Calculated properties

Crystal	Symmetry	Case	Functional	Remark	Result	experimental value
Ga₂Ge₃S₃Te₃	R3m	-	MACE-MPA-0 (machine-learned potential)	doubtful: it includes the strain energy of another functional's geometry	enthalpy of formation -0.20 eV atom⁻¹	-
CrMn₂Co	Fm-3m	-	PET-OMat-S (machine-learned potential)	-	Voigt–Reuss–Hill shear modulus 75.99 GPa; modulus of elasticity (Hill average) 197.8 GPa; elastic stiffness constant C11 220.9 GPa; elastic stiffness constant C12 138.5 GPa; elastic stiffness constant C44 114.3 GPa; ν (Hill average) 0.301	-
CaMgSc8Cd2Zn4	P2/m	-	MACE-MPA-0 (machine-learned potential)	-	volume per atom 21.4 Å³/atom	-
B2Al4As5P	P3m1	-	DFT-PBEsol	-	elastic stiffness constant C33 213.6 GPa; elastic stiffness constant C44 36.81 GPa; ν (Hill average) 0.262; empirically predicted hardness H_V 7.244 GPa; longitudinal acoustic velocity (polycrystalline average) 6.239 km s⁻¹; speed of sound (shear waves, polycrystal) 3.542 km s⁻¹	-
Ta₂Nb₃Pt	Cmmm	-	DFT-r2SCAN	-	volume per atom 17.4 Å³/atom	-
Cd₅HgSSe₅	P3m1	-	DFT-PBEsol	-	absorption edge at α = 10 μm⁻¹ 2.167 eV; reflectance at 589 nm 24.76 %; real refractive index (589 nm) 2.902; extinction coefficient at 589 nm 0.449; real refractive index (193 nm) 1.862; extinction coefficient at 193 nm 2.063	-
Mg₂TeSO₈	P-4m2	-	B1WC	-	calculated minimum direct band gap 4.984 eV	-
zirconium triselenide	P2₁/m	-	HSE03	-	calculated bandgap energy 0.85 eV	optical gap 1.25 eV (ZrSe3 type)
MgCdZn₂O₄	Cmmm	-	DFT (LDA)	-	effective mass of electrons 0.18 mₑ	-
Cu2Al5	R-3m	+0.8% biaxial strain in the (0001) plane	DFT-PBEsol	-	volume per atom 14.7 Å³/atom	-
Sc₆LuGaO	F-43m	-	rMS-RPBEl	-	calculated bandgap energy 0.00 eV	-
BaRh₃Zn₂	P6/mmm	-3.6% isotropic strain within the (0001) plane	DFT-HSE06	-	volume per atom 17.3 Å³/atom	-
Ag5Al2	C2/c	-	v2-sregTM	-	mean density of states in a window of roughly ±0.4 eV centred on E_F 0.273 states/eV per atom	-
Ga2Al2N3P	Cm	-	MS2	-	mean density of states in a window of roughly ±0.2 eV centred on E_F 0.025 states/eV per atom	-
Sr₂VO₃	C2/m	-	DFT-r2SCAN	doubtful	net magnetization 0.33 Bohr magnetons per atom	-
InFeGaF6	C2	-	DFT-HSE06	-	calculated density 3.876 g/cm³; a-axis length 5.407 Å; cell length b 9.360 Å; angle between the a and c axes of the conventional cell 90.01 °; ⟨d_NN⟩ (Fe site, 4-fold coordination) 2.079 Å	-
Co₃GeSi	Cmcm	FM state	DFT-PBEsol	-	net magnetization 0.24 Bohr magnetons per atom	-
SnZrO₃	Amm2	+0.5% isotropic strain within the (010) plane	LMBJ	-	calculated minimum direct band gap 3.410 eV	-
Hf₁₁Mo	Immm	-	DFT-r2SCAN	-	volume per atom 21.7 Å³/atom	-
MnFe₅CoGe	P2/m	+3% isotropic strain within the (100) plane	DFT-r2SCAN	-	spin polarisation near the Fermi level -36.12 %; largest single-site spin moment (m_max) 3.008 μB; ⟨σ_∥⟩ (tension positive) 9.610 GPa	-
URuSn5	P4/mmm	-	DFT-HSE06	-	mean density of states in a window of roughly ±0.2 eV centred on E_F 0.440 states/eV per atom; spin polarisation near the Fermi level 26.44 %; largest single-site spin moment (m_max) 2.255 μB	-
Pd₅Co₂SiGe₃	P3m1	-	MACE-MPA-0 (machine-learned potential)	without LO-TO splitting	highest optical phonon frequency at Γ 244 cm-1	-
PN₂F₅	Immm	-	G0W0+BSE	-	lowest direct exciton binding energy 6.130 eV; first bright exciton energy E_X 10.38 eV; n at 589 nm including e–h interaction 1.313	-
Sr₂Mo₂CP₂	C2/m	-	DFT-r2SCAN	-	a-axis length 11.57 Å; cell length b 3.910 Å; c 7.312 Å; calculated density 5.193 g/cm³; mean NN distance 2.345 Å; angle between the a and c axes of the conventional cell 121.5 °	-
BaSn	P6₃/mmc	-	DFT-r2SCAN	-	a-axis length 5.761 Å; c 6.053 Å; calculated density 4.887 g/cm³; mean NN distance 3.340 Å; smallest separation between any tin atom and another atom 3.027 Å	-
Ge₂BiSbSe₆	Cm	-	DFT-PBEsol	-	calculated bandgap energy 0.00 eV	-
MnPd₄	P-1	ε_[010] = +1%, uniaxial	DFT (LDA)	-	net magnetization 0.00 Bohr magnetons per atom	-
selenium	C222₁	ε_[100] = -0.5%, uniaxial	rev-vdW-DF2	-	energy relative to the unstrained structure 0.154 meV atom⁻¹; longitudinal stress in uniaxial tension (+) or compression (−) -0.244 GPa	-
Sr₂TiBiO₆	R-3	-	DFT-r2SCAN	-	calculated bandgap energy 0.00 eV	-
MgAg₂ZrSe₄	I-4	-	rMS-RPBEl	-	effective mass of electrons 0.96 mₑ	-
NiCuGaAl	F-43m	-	SCAN	-	enthalpy of formation -0.39 eV atom⁻¹	-
CdHfNbC	P2/m	-	DFT-HSE06	-	θ_D from the mean sound velocity 379.8 K	-